Simulation summary

crystal & symmetry & theory & volume [Å³ per atom] \\
\hline
Sc2ZrGa & Pmm2 & r²SCAN & 21.2 \\